DFT results

* TiFeAl intermetallic (#63): r2SCAN minimum Ti–Fe interatomic distance 2.49 Å, minimum Fe–Al interatomic distance 2.52 Å
* CsLiPb2Br6 (R3): r2SCAN+rVV10 minimum Li–Br interatomic distance 2.77 Å, minimum Pb–Br interatomic distance 2.94 Å, minimum Cs–Br interatomic distance 3.47 Å